Within PBEsol, PdCo3GeSi3 in R3 (remark: doubtful: the average over energy may be far from the value at the Fermi level itself, and can even change the other way) is found to have a DOS within ~0.4 eV of E_F of 0.370 states/eV per atom. A substitutional Fe impurity at the Pd site (next to 3 Au, 2 In, 3 Pd and 3 Sn) in SnInAuPd2 in P3m1 (site fraction 1/12) was studied in r2SCAN, where its DOS within ~0.4 eV of E_F equals 0.420 states/eV per atom, its spin polarization P close to the Fermi level equals -9.07 % and its largest local magnetic moment (spin contribution) equals 2.632 Bohr magnetons. Within r2SCAN, Ni2Ge in Pnma is found to have a DOS within ~0.4 eV of E_F of 0.445 states/eV per atom. A substitutional Al impurity at the Si site in NiCo3Si8 in Pm-3m (site fraction 1/16) was studied in PBEsol, where its DOS within ~0.4 eV of E_F equals 0.308 states/eV per atom. Within PBE+D3(BJ), a substitutional Sb impurity at the Te site in Sn2S3Te in P3m1 (site fraction 1/4) is found to have a DOS within ~0.4 eV of E_F of 0.264 states/eV per atom. PdPtCu6 in Fm-3m was studied in WC, where its DOS within ~0.4 eV of E_F equals 0.407 states/eV per atom. Within PBE, CuZrSiAs in P4/nmm is found to have a DOS within ~0.4 eV of E_F of 0.199 states/eV per atom. Within PBE, Nb substituting for V in V2AlO4 in I41/amd (1 in 8) is found to have a DOS within ~0.4 eV of E_F of 0.362 states/eV per atom, a spin polarization P close to the Fermi level of -4.32 %, a cell spin magnetic moment of 1.059 Bohr magnetons and a largest local magnetic moment (spin contribution) of 1.740 Bohr magnetons. Within PBEsol, a neutral vacant Ni site in CuNi in P4/nmm (32-atom host supercell) is found to have a DOS within ~0.4 eV of E_F of 0.949 states/eV per atom, a spin polarization P close to the Fermi level of -38.88 % and a largest local magnetic moment (spin contribution) of 0.449 Bohr magnetons. Nb3CN2 in I4/mmm was studied in LAK, where its DOS within ~0.4 eV of E_F equals 0.425 states/eV per atom. R8 Ge in R-3 (under +2.4% of biaxial strain in the (0001) plane) was studied in LDA, where its DOS within ~0.4 eV of E_F equals 0.204 states/eV per atom. A substitutional Cd impurity at the Ga site in AlGaNP in Pmm2 (site fraction 1/8) was studied in r2SCAN, where its DOS within ~0.4 eV of E_F equals 0.106 states/eV per atom.